Simulation summary

| Formula | Case | Method | Remark | Result |
|---|---|---|---|---|
| 5-atom Sb nucleus on a substrate-free MoS2 monolayer with one S vacancy for every 16 top S sites | lowest-energy isomer identified, without surface reaction | DFT (PBEsol) | the same calculation in r2SCAN+rVV10 missed its lab check | binding energy per atom against free atoms (positive if bound) 2.97 eV |
| Sn ad-cluster of 4 atoms on Si(111) with full H termination, one H to each top Si atom | lowest-energy isomer identified, without surface reaction | DFT (PBEsol) | the same calculation in r2SCAN+rVV10 missed its lab check; rests on an intact structure that is metastable against reacting with the surface; the program warned about an electronic state; the flat form isn't level | binding energy per atom against free atoms (positive if bound) 2.58 eV |
| 4 Ir atoms clustered on an α-cristobalite SiO2(101) surface having 4.9 single surface hydroxyls (one OH per Si) per nm² | lowest-energy isomer identified, without surface reaction | HSE06+D3(BJ)//r²SCAN+rVV10 | the same calculation in r2SCAN+rVV10 missed its lab check; rests on an intact structure that is metastable against reacting with the surface | binding energy per atom against free atoms (positive if bound) 3.40 eV; energy to split into adsorbed clusters of 2 and 2 atoms 3.53 eV |
| 3-atom Mn cluster on the bare m-HfO2(-111) surface | lowest-energy isomer identified, without surface reaction | rev-vdW-DF2 | the same calculation in r2SCAN+rVV10 missed its lab check | binding energy per atom against free atoms (positive if bound) 1.77 eV |